Computed values

DD-r2SCANH with spin-orbit coupling gives orthorhombic K2PtTe2 (space group No. 71) a DD-r2SCANH minimum direct gap minus fundamental gap of 0.59 eV.
DD-r2SCANH with spin-orbit coupling predicts that CsPaSe3 (space group Pm-3m) has a DD-r2SCANH minimum direct gap minus fundamental gap of 0.00 eV.
DD-r2SCANH with spin-orbit coupling predicts that monoclinic ordered BSe0.2S0.8 (space group No. 12) has a DD-r2SCANH minimum direct gap minus fundamental gap of 0.19 eV.
DD-r2SCANH with spin-orbit coupling predicts that monoclinic RbLiMgO2 (space group No. 12) has a DD-r2SCANH minimum direct gap minus fundamental gap of 0.05 eV.